Computed values

NiSi4Ta2V in Pmm2, no. 25, at p = 3 GPa | r²SCAN | volume 13.8 Å³/atom
Hf3PtSb2Zr3 in P-62m, no. 189, -1% (0001) biaxial strain | PET-OMat-S (machine-learned potential) | volume 21.7 Å³/atom
Fe6MnPt in Pmm2, no. 25 | r²SCAN | volume 12.6 Å³/atom
CaO5SrTe in Cm, no. 8 | r²SCAN | volume 15.8 Å³/atom